Calculated properties

r2SCAN+SOC gives Zr5Sb3P in P63/mcm, no. 193 an average DOS within approximately ±0.4 eV of the Fermi level of 0.540 states/eV per atom. TM predicts that a Bi substitutional on Sb in HfTiSb in P4/nmm, no. 129 (1 in 8) has an average DOS within approximately ±0.4 eV of the Fermi level of 0.647 states/eV per atom. DFT (PBEsol) gives an Au substitutional on Ru in TiRuNiAl in Pmmm, no. 47 (1 in 8) an average DOS within approximately ±0.4 eV of the Fermi level of 0.705 states/eV per atom. DFT (r2SCAN) predicts that IrCuIn4 in Fmmm, no. 69 has an average DOS within approximately ±0.4 eV of the Fermi level of 0.494 states/eV per atom.